DFT results

crystal; space group; case; method; remark; result
C; #227; Cl_{C} defect, lowest-energy structure taken separately for each charge; DD-r²SCAN; the spin is unsure; "relaxation volume (charge +1, Fermi level at the valence band top) 11.2 Å³; relaxation volume (charge +1, Fermi level at the conduction band bottom) 12.1 Å³; slope of the formation energy with tensile biaxial strain in the (001) plane (charge +1, Fermi level at the valence band top, minimum over orientations) -616 meV/%; slope of the formation energy with tensile biaxial strain in the (001) plane (charge +1, Fermi level at the valence band top, maximum over orientations) -526 meV/%; slope of the formation energy with tensile strain under uniaxial stress along [110] (charge +1, Fermi level at the valence band top, minimum over orientations) -341 meV/%; slope of the formation energy with tensile strain under uniaxial stress along [110] (charge +1, Fermi level at the valence band top, maximum over orientations) -180 meV/%"
gaseous Zn(iPr)⁻; -; singlet, anion of: isopropylzinc; ωB97X-D3(BJ); -; zero-point energy 2.453 eV
gas-phase reaction MgF → Mg + F; -; -; PBE0-D3(BJ); -; "Mg-F distance to the leaving ligand in the reactant 1.766 Å; total Wiberg-Mayer bond order to the leaving ligand 0.20; relaxed force constant of the bond that breaks 303 N/m; Bader charge on the leaving ligand in the reactant -0.92 e; electronic dissociation energy to unrelaxed fragments 430 kJ/mol"
surface-bound SiIOH on silicon-terminated Mo3Si(110); -; -; rev-vdW-DF2; this method missed its lab check; formation energy (against H2O(g), SiH4(g), HI(g) and H2(g)) -2.71 eV
the gas-phase reaction [AlH2F]2 → 2 AlH2F; -; -; PBE0-D3(BJ); not checked against measurements; "dissociation enthalpy at 298 K 178.8 kJ/mol; reaction entropy at 298 K and 1 bar 175 J/(mol K)"
amorphous oxide with a metal composition of In:Ga:Zn = 1:1:2; -; "O atom (bonded to 2 In and 1 Ga; 3.17 Å from the defect) at an O vacancy (charge 0; the missing O was bonded to 1 In, 1 Ga and 2 Zn; nearest metals Zn at 1.8 Å, Ga at 2.1 Å, In at 2.5 Å, Zn at 2.6 Å and Zn at 2.9 Å)"; LAK on r²SCAN geometries; "such values missed their lab check; a learned potential made the glass"; quadrupole coupling C_Q of ¹⁷O 3.32 MHz
H_i near the a-Al2O3/a-InGaZn4O7 interface; -; depth of 0.8 Å in amorphous Al2O3 from interface 1, 1 O neighbor(s) in charge state +1, 1 Ga neighbor(s) in charge state -1; HSE06 hybrid DFT; "one site in one model; one charge is only metastable; includes a wider rearrangement of the stack; this method missed its lab check; includes rebonding"; mass-weighted displacement ΔQ between the charge states (+1/-1) 40.3 amu^½ Å
aqueous Ga-O scission with the HF/H3O⁺ pair as the etchant (Ga(OH)F(H2O)-OGa(OH)2(H2O) cluster for Ga2O3); -; with 3 extra explicit solvent waters and 1 molar etchant (already assembled), an alternative to the lowest-lying pathway found, new ligand first attaches to the metal center; LC-ωPBE-D3(BJ)/SMD//B3LYP-D4; "this method missed its lab check; the metal has fewer neighbors than in many solids, so may react far more easily than its film; the metal may hold too few waters; ωB97M-V's barriers on metals are below measured ones; forms with a further bridge, which can be much lower, were left out"; Gibbs energy barrier at 25 °C (largest rise from the reactants or any minimum reached first) 47.6 kJ/mol
wurtzite-type GaN with calcium substituted on 16.7% and zirconium on 16.7% of the cation sites; -; zero stress, single Ga32Ca8Zr8N48 SQS, lowest-energy unconstrained switching path found, 48 f.u. reversed; r²SCAN+rVV10; -; "volume per cation site (at the transition state) 26.27 Å³; c/a ratio (at the transition state) 1.600; calculated band gap (at the transition state) 1.99 eV"
the reaction Rh(CH2CHCH2)* → Rh* + CH2CHCH2* on Rh(111) precovered with 11.9 O per nm²; -; 1.01 nm² cell; RPBE//rev-vdW-DF2; "this method puts whole depositions too far uphill; the layer rearranges into a higher form than its reference, and a lower one may exist"; reaction energy (each species adsorbed separately) 1.21 eV
slab model of the antipolar orthorhombic Pbca ZrO2 (011) surface (free-standing, 8 cation layers); -; H2O adsorbed on both surfaces at 3 per 74 Å² each, indexed to lattice parameters 10.1, 5.3 and 5.1 Å; r²SCAN on r²SCAN+rVV10 geometries; not checked against measurements; "energy relative to the bulk monoclinic (P21/c) phase and free H2O at 0 K 185.8 meV per cation; energy of the crystal that it was cut from relative to the bulk monoclinic (P21/c) phase 39.8 meV per cation"
amorphous SiO2 with 4.1 OH per nm²; -; "reaction [C4H10O2Si]H* + MoO2Cl2 → [C4H10O2Si]MoO2Cl* + HCl at a full inhibitor layer of butyltrihydroxysilane (bound by Si(nBu)(OH)3 + H* → SiC4H11O2* + H2O; 2.8 per nm²), less one molecule per cell,, 1.45 nm² cell, gas at 10 Pa"; transition-state theory on rev-vdW-DF2//r²SCAN+rVV10; "not checked against measurements; an unconfirmed saddle; one patch of a glass that a learned potential made; the separated products may be too high; the slab has a lower form; with estimated vibrations"; "log10 of the net rate per site in s⁻¹, ignoring competing reactions (250 °C) 0.3; log10 of the net rate per site in s⁻¹, ignoring competing reactions (400 °C) 0.0; log10 of the net rate per site in s⁻¹, ignoring competing reactions (550 °C) -0.2"
Si(111) with every top Si atom bearing a single H; -; etch step (*Si)SiH3 + HF(g) → *SiH + SiH3F(g) (HF breaking the last Si-Si back bond), A = 1.15 nm² per surface cell; HSE06-D3(BJ)//r²SCAN+rVV10; not checked against measurements; "adsorption energy before reaction (negative if bound) -0.14 eV; reaction energy (from the separated reactants to the separated products) -0.70 eV; reaction energy (from the separated reactants to the adsorbed products, before desorption) -0.87 eV; desorption energy of the gaseous product 0.17 eV"
OH-terminated amorphous Ta2O5 (4.7 OH nm⁻²); -; "reaction [C2H5O]* + Hf(NMe2)4 → NMe2* + [C2H5O]Hf(NMe2)3 (Hf(NMe2)4 = tetrakis(dimethylamido)hafnium) at a full inhibitor layer of ethanol (bound by EtOH + OH* → C2H5O* + H2O; 4.7 per nm²), slab cell with a surface area of 1.27 nm²"; ωB97M-V//r²SCAN+rVV10; "not checked against measurements; in the adsorbed product the ligand only bridges to the surface; one patch of a glass that a learned potential made; the slab has a lower form"; reaction energy (from the separated reactants to the adsorbed products) -1.72 eV
4H-SiC; -; Cu_{Si} defect, Si(h) site, total magnetization 3 μ_B (q = 0) and 2 μ_B (q = -1); HSE06 hybrid DFT; -; "mass-weighted displacement ΔQ between the charge states (0/-1) 0.80 amu^½ Å; largest displacement of an atom between the charge states (0/-1) 0.06 Å"
electron-impact ion-pair formation of Se⁺ and Br⁻ from gas-phase SeBr; -; -; PBE0-D3(BJ)//ωB97X-D3(BJ); not checked against measurements; thermochemical threshold energy at 0 K 8.91 eV
wurtzite GaN with Mg on 16.7% of the cation sites and Zr on 16.7% of the cation sites; -; (0001) film at 0% biaxial strain, one quasi-random Ga32Mg8Zr8N48 cell; r²SCAN+rVV10; not checked against measurements; longitudinal sound speed along c at open circuit 7.09 km/s
pristine α-Al2O3(0001); -; "Cl atom (bonded to Ta; Cl-Ta 2.36 Å) of intact adsorbed TaCl5, adsorbed at a surface density of 0.73 × 10¹⁴ per cm²"; r²SCAN ΔSCF on r²SCAN+rVV10 geometries; its lab check passed, but had no case like this; core-level Cl 2p3/2 binding energy (from the vacuum level of the adsorbate-free surface, calibrated to one measured line) 203.41 eV
reaction cyclo[C(C)CCHCHCH]* → CCHCHCHCC* on Al/Ni-terminated NiAl(110); -; -; harmonic transition-state theory on r²SCAN+rVV10//rev-vdW-DF2; the same calculation in rev-vdW-DF2 missed its lab check on barriers; "log10 of the forward rate constant in s⁻¹ (200 °C) 7.5; log10 of the forward rate constant in s⁻¹ (300 °C) 8.6; log10 of the forward rate constant in s⁻¹ (400 °C) 9.4; log10 of the backward rate constant in s⁻¹ (300 °C) 8.0"
wurtzite GaN with In on 8.33% of the cation sites; -; (0001) film at -2% biaxial strain, one quasi-random Ga44In4N48 cell; DFT (PBEsol); not checked against measurements; "static permittivity perpendicular to c (at fixed strain) 9.90; static permittivity along c (at fixed strain) 11.28"
O-site N dopant in amorphous InGaZnO (In/Ga/Zn = 2/3/1); -; where the host O had one 1.83 Å bond to Ga and two bonds to In of 2.01 and 2.33 Å; HISS; "a learned potential made the glass; not checked against measurements, and a related check on crystals missed; one site in one model"; "transition level below conduction band (+1/-1) 1.53 eV; transition level above valence band (+1/-1) 2.25 eV"
O-site F dopant in amorphous InGaZnO (In/Ga/Zn = 1/2/1); -; at the oxygen site whose three bonds to gallium measured 1.88, 1.93 and 1.98 Å before defect formation; HSE06 hybrid DFT; "a learned potential made the glass; not checked against measurements; one site in one model"; "reaction energy of filling the O vacancy (negative if favourable) (from ½F2, charge 0 when empty and +1 when filled, Fermi level at the conduction band minimum) -4.78 eV; reaction energy of filling the O vacancy (negative if favourable) (from ½F2, charge +2 when empty and +1 when filled, Fermi level at the conduction band minimum) -4.27 eV"
zinc-blende InP; #216; Se_{P} defect, defect charge +1, carrier-phonon scattering not included; r²SCAN + T-matrix and Boltzmann transport; "this method missed its lab check on dopants that give free carriers; the defect's scattering is probably a little low"; "threshold defect concentration (lowering the lattice thermal conductivity at 300 K by 10%) 6.5e+18 cm⁻³; threshold defect concentration (lowering the lattice thermal conductivity at 300 K by 50%) 1.2e+20 cm⁻³"
TiSi2(110) surface; #70; outer planes as cut: Si2/Ti2/Si2/Si2 at depths of 0.0/0.7/1.4/2.1 Å, axes: 4.8 × 8.3 × 8.5 Å; RPBE//rev-vdW-DF2; not checked against measurements; surface energy 2.03 J/m2